Simulation summary

Within r²SCAN, He bound to the Ni vacancy in trinickel aluminide (Ni3Al) (Pm-3m) (He next to 4 Al and 8 Ni) (remark: run without spin, though r2SCAN would give the crystal moments) is found to have a d_min(He-Al) of 2.50 Å, a d_min(He-Ni) of 2.53 Å and a He offset from the closest perfect-lattice Ni position (a vacancy) of 0.00 Å.